Simulation summary

Formula, Case, Method, Remark, Stable charge across the gap of 4H-SiC [e]
near-interface Si dangling bond (three Si–C back bonds) in SiO2/4H-SiC(11-20) after H addition, "interface 1, depth 0.8 Å on the 4H-SiC side", r2SCAN, one site in one model; shallow levels aren't counted; a lower structure may be missing, 0.00